DFT results

ωB97X-D3(BJ) predicts that the entrance-channel complex of the gas-phase PtF6 + CH3OH → Pt(CH3O)F5 + HF protolysis (triplet) has a ΔS with respect to the free reactants at 298 K and 1 bar of -126.8 J/(mol K), a net charge of the first reactant fragment from Hirshfeld population analysis of -0.44 e and a net unpaired spin population on the atoms from the first reactant of 1.00.
ωB97X-D3(BJ) predicts that the reactant complex of the gas-phase ligand exchange In(CH3)3 + Si(CH3)3(N(CH3)2) → In(N(CH3)2)(CH3)2 + Si(CH3)4 (singlet) has a ΔS with respect to the free reactants at 298 K and 1 bar of -209.1 J/(mol K) and a net charge of the first reactant fragment from Hirshfeld population analysis of -0.25 e.